Computed values

| compound | space group | method | V/N [A^3/atom] |
|---|---|---|---|
| GaIr4Nb3 | P4/mmm | r²SCAN | 15.3 |